Calculated properties

[r2SCAN+rVV10] Sc (10-10)/1L BiOCl junction (remark: the sheet didn't stay whole): energy per unit area to separate the interface into unrelaxed slabs = 4.72 J/m², vertical distance between the monolayer and the surface = 1.31 angstrom, contact work function = 3.68 eV, vacuum-level shift ΔE_vac upon sheet adsorption = 1.69 eV
[r2SCAN+rVV10] Al (111)/1L WSSe (Se side down) junction: energy per unit area to separate the interface into unrelaxed slabs = 0.366 J/m², vertical distance between the monolayer and the surface = 3.46 angstrom, contact work function = 4.18 eV, vacuum-level shift ΔE_vac upon sheet adsorption = 0.714 eV